- interstitial Cu in amorphous As2Se3, E_F − E_VBM = E_g/2: r²SCAN (remark: this method missed its lab check; a learned potential made the glass; no lower charge was tried; the guest binds to a flaw of the glass in some cells) ground-state charge state -1 e
- an extra Cu atom in amorphous La2Hf2O7, Fermi level at mid-gap: r2SCAN+rVV10 on r2SCAN geometries (remark: not checked against measurements; a learned potential made the glass) ground-state charge state 1 e
- single Ru impurity atom in amorphous BN with sp² bonding, E_F − E_VBM = E_g/2: DD-PBE0 on r2SCAN geometries (remark: not checked against measurements; the glass is a bond-switching model) ground-state charge state 0.00 e
- an extra Rh atom in amorphous Si3N4, Fermi level at mid-gap: r²SCAN (remark: not checked against measurements; a learned potential made the glass; no lower charge was tried; the guest binds to a flaw of the glass in some cells) ground-state charge state -1 e